First-principles data

r2SCAN predicts that Cl6Li3Tl in #12 has a hole self-trapping energy of 1.165 eV and a depth of the self-trapped hole's level of 2.88 eV.
r2SCAN predicts that a neutral Hf vacancy in Pt2HfSi in Cmcm has a change of the net moment by a vacancy of 0.00 μB.
r2SCAN+U predicts that VO2(M1) in P21/c has a largest atomic moment of 0.82 μB, a magnetisation of 0.39 T and a lead of parallel spins over the best other order of 17 meV per magnetic atom.
r2SCAN predicts that Ge3Hf5 (10-12) in #193 has a surface energy of 1.86 J/m2.
PBEsol gives the neutral Ti vacancy in NbSiTi2 in #63 (μ_Ti at the Ti-rich limit) a defect formation energy of 3.20 eV.
HSE06 predicts that AlGeTe3 in #162 has a complexity factor of the holes in HSE06 of 3.8, a hole mass in HSE06, in the lightest direction of 0.21 mₑ, a hole mass in HSE06, in the heaviest direction of 44.55 mₑ, a least vertical distance from the holes' band to the next, near its edge, in HSE06 of 0.25 eV, an assured complexity factor of the holes in HSE06 of 3.2 and an assured density-of-states mass of the holes in HSE06 of 0.65 mₑ.
HSE06+D3 predicts that AsCuGeTe in #160 has a density of 5.99 g/cm³ and an energy above competing phases of 70 meV/atom.
As measured, MnO (cubic, Fm-3m) has a formation enthalpy of -385.1 kJ/mol, or -1.996 eV/atom (298 K). r2SCAN+U gives wurtzite MnO an energy of formation of -1.97 eV/atom.
harmonic phonons (r2SCAN, with PBEsol's Born charges) gives Gd2MgO4 in #62 a lowest optical phonon at Γ (negative if imaginary) by r2SCAN of 49 cm⁻¹, a highest phonon at Γ without the LO shift by r2SCAN of 678 cm⁻¹, a lowest phonon among the waves that double the cell (negative if imaginary) by r2SCAN of 33 cm⁻¹, a most imaginary phonon (negative, or 0 if there is none) by r2SCAN of 0 cm⁻¹, a top of the phonon spectrum by r2SCAN of 689 cm⁻¹ and a mean phonon frequency by r2SCAN of 303 cm⁻¹.
r2SCAN gives Ge4Sc5 (010) in #62 (remark: on (010), C next to Sc, H to Ge and Sc) a barrier to splitting adsorbed CH4 in r2SCAN of 0.87 eV, a barrier to splitting gaseous CH4 in r2SCAN of 0.759 eV, an energy of CH4's fragments side by side in r2SCAN of -0.15 eV and a transition-state energy for splitting CH4 in r2SCAN of 0.76 eV.
rev-vdW-DF2 predicts that BrCY in #12 has a net moment of 0.00 μB/atom.
r2SCAN+rVV10 gives AsCsMn in #129 a volume of 28.2 Å³/atom.
the study of a defect (r2SCAN, against HSE06's band edges) gives a Pb atom occupying a Ga lattice site in BGa7N8 in #8 a defect's formation energy in mid-gap, under the growth that favours it of 3.62 eV.
r2SCAN+rVV10 gives calcite-type CO3Zn a depth of the self-trapped hole's level of 1.08 eV and a hole self-trapping energy of 0.33 eV.
r2SCAN predicts that AuCa2Zn5 (130) in #63 has a work function of 3.44 eV.
r2SCAN predicts that Sr2Au3Si in Pmm2 has a mean energy of a set of vacancies of 0.86 eV.
r2SCAN+U gives Ca12Fe8O48Si4SnZr7 in #2 a density of 4.24 g/cm³ and an energy above competing phases of -2 meV/atom.
PBEsol predicts that GaIrTh in #189 has an energy of formation of -0.90 eV/atom.
r2SCAN predicts that GeSc2 in #62 has an energy of formation of -0.74 eV/atom.
r2SCAN+rVV10 predicts that Te2V in #164 has a largest atomic moment of 1.57 μB, a magnetisation of 0.00 T, a size of the spin polarisation at Fermi level of 0.00 % and a lead of parallel spins over the best other order of -6 meV per magnetic atom.
HSE06 gives As3TbTe6 in #11 (remark: 4f levels left out) a calculated least direct gap of 0.57 eV.
PBE0 gives F48K8Li8Pb7Rh in #5 (remark: the magnetic order is undecided) a net moment of 0.01 μB/atom.
r2SCAN predicts that BaTh(PO4)2 in C2/c has a shear modulus of 26 GPa and a Young's modulus of 69 GPa.
r2SCAN gives V3PN in Cmcm a volume of 11.0 Å³/atom.
r2SCAN+rVV10 predicts that MnS2Zn in #156 has a bulk modulus of 71 GPa.
PBEsol gives the (11-26) surface of YHf2B6 in P6/mmm a surface energy of 3.10 J/m2.
r2SCAN gives BaZn11 (100) in #141 a surface energy of 0.97 J/m2.
r2SCAN+rVV10 gives Cd2GeTe4 in #82 an energy of formation of -0.31 eV/atom.
r2SCAN predicts that B2Mo2Ru (110) in #58 has a work function of 4.15 eV.
HSE06 gives B3Ca4GdO10 in #8 an energy of formation of -3.08 eV/atom.
HSE06 gives PbC2O4 in P-1 a calculated least direct gap of 4.18 eV.
the study of adsorption in HSE06 (starting from r2SCAN's structures) gives Ga3ZnZr4 (001) in #25 (remark: on one of two sides that nearly tie) an adsorption energy of H by HSE06 of -0.72 eV and an adsorption energy of H less that of N by HSE06 of 1.19 eV.